Calculated properties

compound & case & functional & computed bandgap energy [eV] \\
\hline
B1 yttrium antimonide & keeping the YBi lattice & hybrid DFT (HSE06) & 0.00 \\